- diamond cubic elemental silicon in Fd-3m, #227, nearest-neighbor Al_Si–C_i pair, net spin 1 μB at charge 0 and 0 μB at charge -1, in a metastable form at charge 0: DD-r²SCAN (remark: such barriers missed their lab check, and real ones can be far lower) classical barrier for electron capture at charge state 0 (configuration-coordinate diagram) 0.42 eV, ΔEb for e⁻ capture (Marcus), initial charge state 0 0.39 eV, Marcus hole-capture barrier, q = -1 0.78 eV
- fluorinated wurtzite ZnO(10-10), with 11.9 F per nm², reacted SiH2Cl2 (split into ClFH2Si (with F from the slab, with no bond to the surface) and Cl (on Zn)), coverage 0.75 per nm²: r²SCAN on r²SCAN+rVV10 geometries (remark: the surface is metastable, as it has a lower form; other products may be lower) adsorbate-induced vacuum level shift relative to the adsorbate-free surface -0.35 eV
- an O vacancy near the interface of Al2O3 on Si(001), 6.7 Å into the amorphous Al2O3 from interface 1, the upper (001) face of Si against Al2O3, total charge +1, reaction: H in the O vacancy → the vacancy + H on a nearby anion: r²SCAN + harmonic transition-state theory (remark: one path at one site in one model; only H's modes are counted; no tunnelling; not checked against measurements) hydrogen/deuterium rate ratio of the forward reaction at 125 °C 2.3, hydrogen/deuterium rate ratio of the forward reaction at 400 °C 1.7, H/D KIE for the reverse step at 125 °C 3.5, H/D KIE for the reverse step at 400 °C 2.2
- bare Ge(100) in the p(2×2) buckled-dimer reconstruction, surface Ge atom (bonded to 4 Ge, and to Al of the adsorbate; 1.8 Å below the adsorbate-free surface's top heavy atom) beside the adsorbed product of the step AlMe2(OiPr) → AlMe(OiPr)* + Me*, coverage 0.78 per nm²: r²SCAN+rVV10 (remark: the product may have lower forms) shortest Ge-Ge bond distance 2.44 Å, longest Ge–Ge bond 2.61 Å, d(Ge–Al_ads) 2.73 Å
- clean Ru(0001), band of the C-C stretch of CH bonded to two C and Ru (the 3rd highest in wavenumber of 5 such; one mode per cell) at the reacting site after the step RuCp2 → Ru(C5H5)* + C5H5*, 1.0 nm² cell: PBEsol (remark: the product may have lower forms) ⟨d⟩ of the stretching bonds 1.428 Å
- clean Cu(100), surface Cu atom (bonded to 8 Cu, and to As of the adsorbate; 0.1 Å above the adsorbate-free surface's top heavy atom) beside intact adsorbed AsH3, coverage 0.99 per nm²: RPBE ΔSCF on r²SCAN+rVV10 geometries (remark: its lab check passed, but had no case like this) Cu 2p3/2 binding energy (referenced to the Fermi level, calibrated to one measured line) 932.86 eV, Cu 2p3/2 binding energy shift relative to the substrate peak 0.05 eV
- non-crystalline In–Ga–Zn oxide with [In]:[Ga]:[Zn] = 1:4:1, O atom (bonded to 3 In and 1 Ga at 2.00 to 2.30 Å), defect-free, quenched sample 8: r2SCAN (remark: such values missed their lab check; a learned potential made the glass) ¹⁷O quadrupole coupling C_Q (eQV_zz/h) 3.30 MHz, asymmetry parameter η of the electric field gradient tensor 0.65
- dissociation of adsorbed SiCl4 into SiCl3* and Cl* on Ni-terminated δ-Ni2Si(100) (lattice parameters b < a < c) bearing 13.4 Si atoms per nm², 1.05 nm² cell: r²SCAN+rVV10//rev-vdW-DF2 (remark: not checked against measurements; the surface itself rearranges) energy of reaction with all species adsorbed separately -1.98 eV
- reconstructed bare monoclinic HfO2(001) with 2.8 nm⁻² of O sites then each taken by 2 Br, recoil ejection of HfBr from the surface, kick along the outward normal to the group HfBr as a whole, which has 3 Hf-O and 1 Hf-Br bonds to the surface and whose Hf lies 2.47 Å below the highest atom, 1.06 nm² cell at 0 K, one trajectory after a recoil of 15.04 eV, the departing fragment being the kicked atoms with any ligands that hung on them, less any that have broken away: r²SCAN molecular dynamics (remark: may be off, as the trajectory didn't conserve energy well) drag-back force on the escaping fragment at 16.01 fs 5.49 eV/Å, drag-back force on the escaping fragment at 32.74 fs 6.94 eV/Å, drag-back force on the escaping fragment at 53.48 fs 5.14 eV/Å, drag-back force on the escaping fragment at 76.13 fs 4.54 eV/Å, drag-back force on the escaping fragment at 106.55 fs 2.82 eV/Å, drag-back force on the escaping fragment at 145.48 fs 0.26 eV/Å
- 4H-carborundum, vanadium replacing Si paired with H in an interstitial position, 4H polytype, charge -2, spin 1, on the quasi-cubic site of Si, about Cs symmetry, nucleus: V with 1 H at 1.70 Å and 4 C at 2.05 to 2.10 Å, part of the defect and with the most spin: HSE06 (remark: not checked against measurements) CQ(⁵¹V) 7.51 MHz, ηQ 0.20
- Zr-Al compound Zr3Al in Pm-3m, #221, nearest-neighbor C_i–V_Al pair: r2SCAN (remark: not checked against measurements; probably only metastable against splitting into two defects) relative formation energy of C (most stable site = 0) under extreme Zr-rich conditions, at which a native defect forms at no energy cost 2.49 eV, relative formation energy of C (most stable site = 0) under extreme Al-rich conditions, at which a native defect forms at no energy cost 3.78 eV, ΔEf relative to the most stable C site (midpoint chemical potentials) 3.14 eV
- β-trisilicon tetranitride, nearest-neighbor C_Si–Ti_Si pair, net spin 0 μB at charge -2 and 1 μB at charge -3, in a metastable form at charge -2: HISS (remark: it has rearranged away from the named sites; this method missed its lab check) (−2/−3) level relative to the valence band maximum 4.61 eV, (−2/−3) level's depth below the conduction band minimum 2.01 eV
- monoclinic As2Se3 in P21/c, interstitial Ar: HSE06 (remark: the carriers may be the host's own; a lower state may be missing; this method missed its lab check) (0/−2) level relative to the valence band maximum 1.71 eV, (0/−2) level's depth below the conduction band minimum 0.33 eV
- amorphous In-Ga-Zn oxide (In:Ga:Zn = 1:3:6), O atom (bonded to 1 In and 3 Zn; 3.10 Å from the defect) at an O vacancy holding two H (charge +2; as one H on metal and a hydroxyl; the missing O was bonded to 4 Zn; nearest metals Zn at 1.8 Å, Zn at 2.1 Å, Zn at 2.7 Å, Zn at 2.9 Å and Ga at 3.5 Å): r2SCAN (remark: such values missed their lab check; a learned potential made the glass) ¹⁷O quadrupole coupling C_Q (eQV_zz/h) -1.71 MHz, asymmetry parameter η of the electric field gradient tensor 0.52
- self-trapped holes (a peroxide at charge +2) in amorphous InGaZnO4 (cooled at 270 K/ps), Fermi level at the conduction band minimum, against the perfect film: r2SCAN (remark: a learned potential made the glass; not checked against measurements, and a related check on crystals missed) site-to-site scatter (1σ) in formation energy at the VBM, charge +2 0.34 eV
- gaseous SiH2(NH2), name: amidodihydridosilicon: G0W0@ωB97X-D3(BJ)//ωB97X-D3(BJ) (remark: not checked against measurements) IE of occupied level 7, numbered from the top with degenerate levels merged 14.1 eV, IE of occupied level 8, numbered from the top with degenerate levels merged 17.2 eV, IE of occupied level 9, numbered from the top with degenerate levels merged 17.6 eV, IE of occupied level 10, numbered from the top with degenerate levels merged 18.0 eV, IE of occupied level 11, numbered from the top with degenerate levels merged 27.1 eV